Simulation summary

When rocksalt MgO with 6 Mg replaced by Be in a supercell of 16 formula units (stress-free, lowest-energy arrangement identified) is calculated with PBEsol (remark: not checked against measurements; the rock-salt cell is probably only metastable; the rock-salt cell is far from its ideal form), the total energy referenced to 0.625 NaCl-type MgO plus 0.375 wurtzite-type BeO is 311.3 meV per formula unit.